Calculated properties

We ran ωB97X-D3(BJ) on the transition state of the gas-phase abstraction SiCl(CH3)3 + CH3 → Si(CH3)3 + CH3Cl (doublet path) and found that its magnitude of the imaginary frequency is 358 cm-1, its total Hirshfeld charge on the first reactant's atoms is -0.04 e and its net spin population on the first reactant's atoms is 0.71.
When the transition state of the gas-phase reaction CoCp(CO)2 + Si(OCH3)(OSiH3)3 → Co(CH3O)(CO)2 + Si(OSiH3)3(cyclo[CHCHCHCHCH]) (singlet path, step 1 of 2; second reactant: a molecular model of a methoxy group; surface modeled: silica) is calculated with ωB97X-D3(BJ), the magnitude of the imaginary frequency is 135 cm-1 and the total Hirshfeld charge on the first reactant's atoms is 0.30 e.
We ran ωB97X-D3(BJ) on the transition state of the gas-phase ligand exchange Sn(N(CH3)2)4 + Zn(C2H5)2 → Sn(N(CH3)2)3(C2H5) + Zn(N(CH3)2)(C2H5) (S = 0 pathway) and found that its magnitude of the imaginary frequency is 98 cm-1, its N-Zn distance (additional bond between the two reactants) is 2.22 Å, its N-Zn Mayer bond order (additional bond between the two reactants) is 0.31 and its total Hirshfeld charge on the first reactant's atoms is 0.08 e.
When the transition state of the gas-phase ligand exchange CoCl2 + Al(N(CH3)2)3 → Co(N(CH3)2)Cl + Al(N(CH3)2)2Cl (quartet state) is calculated with ωB97X-D3(BJ), the magnitude of the imaginary frequency is 38 cm-1, the total Hirshfeld charge on the first reactant's atoms is -0.24 e and the net spin population on the first reactant's atoms is 2.90.
We ran ωB97X-D3(BJ) on the transition state for the gas-phase protolysis reaction GaF<sub>3</sub> + PH<sub>3</sub> → Ga(PH<sub>2</sub>)F<sub>2</sub> + HF (S = 0 pathway) and found that its magnitude of the imaginary frequency is 1088 cm-1 and its total Hirshfeld charge on the first reactant's atoms is -0.25 e.
When the transition state for the gas-phase protolysis reaction Ga(CH<sub>3</sub>)<sub>2</sub>Cl + HCl → Ga(CH<sub>3</sub>)Cl<sub>2</sub> + CH<sub>4</sub> (S = 0 pathway) is calculated with ωB97X-D3(BJ), the magnitude of the imaginary frequency is 1052 cm-1 and the total Hirshfeld charge on the first reactant's atoms is 0.03 e.
We ran ωB97X-D3(BJ) on the transition state for the protolysis reaction RuCl4 + HN(CH3)2 → Ru(N(CH3)2)Cl3 + HCl in the gas phase (singlet path) and found that its magnitude of the imaginary frequency is 353 cm-1 and its total Hirshfeld charge on the first reactant's atoms is -0.14 e.
We ran ωB97X-D3(BJ) on the transition state of the gas-phase protolysis Rh(CH2CHCHCH2)Cp + CH3CH2OH → Rh(CH2CHCHCH2)(CH3CH2O) + CpH (S = 0 pathway) and found that its magnitude of the imaginary frequency is 1204 cm-1 and its total Hirshfeld charge on the first reactant's atoms is 0.09 e.